formula  space group  system  method  metastable transition level ε(0/-) measured from the VBM [eV]  metastable transition level ε(0/-) measured down from the CBM [eV]  metastable transition level ε(-/2-) measured from the VBM [eV]  metastable transition level ε(-/2-) measured down from the CBM [eV]
orthorhombic hafnium(IV) oxide (HfO₂)  Pca2₁, No. 29  Hf-site Sc next to Hf-site Sc  HSE06 hybrid DFT  1.58  4.50  1.06  5.03